L12 Pd₃Sn (Pm3̄m), (111) facet by r2SCAN+rVV10 => specific surface energy 1.60 J m-2
Sn3Se (Pmm2), (121) surface by RPBE => specific surface energy 0.23 J m-2